A Ga atom (bonded to 5 O at 1.88 to 2.00 Å) in low-density a-InGaZnO4 (ρ = 5.53 g/cm³) (pristine structure from quench run 3) was studied in HSE06 on r2SCAN geometries (remark: such values missed their lab check; a learned potential made the glass; the sign means little, as η is near 1), where its ⁷¹Ga quadrupolar coupling constant C_Q equals -10.9 MHz.

AlH adsorbed on Al-terminated θ-CuAl2(001) was studied in r2SCAN+rVV10//rev-vdW-DF2 (remark: the same calculation in rev-vdW-DF2 missed its lab check), where its reaction energy for formation from Al(s) and H2(g) equals 0.01 eV.

Within r2SCAN, an O atom (bonded to 2 In and 1 Ga; 3.68 Å from the defect) at interstitial H (charge +1; as a hydroxyl; nearest metals In at 2.5 Å, In at 2.7 Å, In at 2.7 Å, In at 2.9 Å and Ga at 2.9 Å) in amorphous In-Ga-Zn oxide (In:Ga:Zn = 3:2:1) (remark: not checked against measurements; a learned potential made the glass; without the cell's charged background, about 0.2 eV higher per unit of positive charge; with the core hole its sign may differ) is found to have an initial-state chemical shift of the O 1s binding energy from its mean in the defect-free film of 0.57 eV and an initial-state chemical shift of the O 1s XPS binding energy from the same atom's defect-free value of 0.04 eV.

An O atom (bonded to 1 In, 1 Ga and 1 Zn at 1.80 to 2.09 Å) (the lower in coupling of 2 such) in amorphous In-Ga-Zn oxide (In:Ga:Zn = 2:2:1) (defect-free, quenched sample 4) was studied in HSE06 on r2SCAN geometries (remark: such values missed their lab check; a learned potential made the glass), where its ¹⁷O quadrupolar coupling constant C_Q equals 4.89 MHz.

Within ωB97M-V//ωB97X-D3(BJ), the gas-phase dissociation BCl2(OMe)⁺ → BCl(OMe) + Cl⁺ (remark: not checked against measurements) is found to have a 0 K dissociation energy of 7.27 eV.

A Cl atom (bonded to Ge of the surface) of reacted SiCl4 (split into Cl3Si (on Ge) and Cl (on Ge)) on adsorbate-free Ge(100) with buckled Ge-Ge dimers in a p(2×2) arrangement (adsorbed at a surface density of 0.78 × 10¹⁴ per cm²) was studied in PBEsol ΔSCF on r2SCAN+rVV10 geometries (remark: not checked against measurements; other products may be lower), where its Cl 2p3/2 XPS chemical shift referenced to the Cl atom bonded to Si in the free SiCl4 molecule equals -3.64 eV.

Within rev-vdW-DF2//r2SCAN+rVV10, the etch step (*Si)SiCl3 → *SiCl + SiCl2(g) (SiCl2 leaving; once the site has reacted with 2 HCl) on Si(111) capped by a monolayer of H, one on each topmost Si (surface unit cell of 1.15 nm²) (remark: r2SCAN+rVV10 missed its lab check on barriers; its electronic state is in doubt) is found to have an activation energy of 1.56 eV and an activation energy of the reverse reaction, measured from the adsorbed products of 0.39 eV.

the gas-phase dissociative ionization e⁻ + GaCl2(dmp) → GaCl2 + dmp⁺ (rearranged) + 2 e⁻ (dmp: 3-dimethylaminopropyl) was studied in ωB97M-V//ωB97X-D3(BJ) (remark: not checked against measurements), where its thermochemical threshold at 0 K equals 9.11 eV.